{"compound": "Ir2TiScLa(1 0 0)", "space_group": "I-4m2", "system": "6.4 Å thick film", "method": "r2SCAN+D3(BJ)-ATM", "surface energy [J m⁻²]": 1.7}
{"compound": "AgRhBa2N", "space_group": "P4/mmm", "system": "O_N defect, 1 out of 6", "method": "AM05", "electronic DOS in a window of about ±0.4 eV centered on the Fermi energy [states/eV per atom]": 0.421}
{"compound": "Pb2AlHf5(1 0 1)", "space_group": "I4/mcm", "system": "12.3 Å thick film", "method": "HSE03", "electronic DOS in a window of about ±0.2 eV centered on the Fermi energy [states/eV per atom]": 0.729}
{"compound": "Al3InP2Sb2", "space_group": "R3m", "method": "HSE06", "me* [m₀]": 0.15}
{"compound": "Ti8CN4", "space_group": "R-3m", "method": "r2SCAN-L", "electronic DOS in a window of about ±0.4 eV centered on the Fermi energy [states/eV per atom]": 0.557}
{"compound": "Hf4NiPd7Sn4", "space_group": "P-43m", "method": "r²SCAN", "V/N [Å³ per atom]": 17}
{"compound": "SbS", "space_group": "P-3m1", "system": "As_Sb defect (site 2 of 3), 1 out of 24", "method": "optB88-vdW", "remark": "doubtful: it includes the strain energy of another functional's geometry", "substitution energy E_sub [eV]": 0.6}
{"compound": "Bi3AgTe4", "space_group": "I4/mmm", "method": "HSE06", "V/N [Å³ per atom]": 32}
{"compound": "IrPTe", "space_group": "Pca21", "system": "(010) surface, 18.2 Å film", "method": "r²SCAN", "IP [eV]": 5.2}
{"compound": "Ta2BaO6(1 1 0)", "space_group": "C2/m", "system": "14.3 Å thick film", "method": "r2SCAN+D3(BJ)-ATM", "EA [eV]": 2.2}
{"compound": "Ta2Nb7", "space_group": "C2/m", "system": "(010) surface, 7.0 Å film", "method": "HSE06", "calculated E_gap [eV]": 0.0}
{"compound": "YCo2AlC", "space_group": "Cmcm", "system": "Hf substituting for Y, 1 in 6", "method": "BLYP", "electronic DOS in a window of about ±0.4 eV centered on the Fermi energy [states/eV per atom]": 0.602}
{"compound": "AlGa2In3As6", "space_group": "Pmm2", "system": "Al_Ga^0 defect, 24-atom simulation cell", "method": "HSEsol", "calculated largest energy gap near the Fermi level [eV]": 0.972, "calculated energy gap between occupied and unoccupied states [eV]": 0.972}
{"compound": "Cu4Co3", "space_group": "I4mm", "method": "r²SCAN", "electronic DOS in a window of about ±0.2 eV centered on the Fermi energy [states/eV per atom]": 0.583, "near-EF spin polarization [%]": -55.09, "maximum spin magnetic moment on a single atom [μ_B]": 1.958}
{"compound": "YZnNiGe2", "space_group": "I-4m2", "system": "Hf substituting for Y, 1 in 5", "method": "r2SCAN+SOC", "remark": "doubtful: it includes the strain energy of another functional's geometry", "substitution energy E_sub [eV]": 1.9}
{"compound": "Lu4ScLa3S12", "space_group": "Pm", "method": "r²SCAN", "mass density [g/cm³]": 5.434, "mean distance to the closest neighbouring atom [Å]": 2.663, "a [Å]": 6.627, "b [Å]": 9.855, "cell length c [Å]": 7.235, "β (conventional cell) [degrees]": 90.67}